DFT results

EuLi<sub>4</sub>P<sub>3</sub> (space group P4/mmm, #123); PBEsol+SOC; computed E<sub>g</sub>: 0.00 eV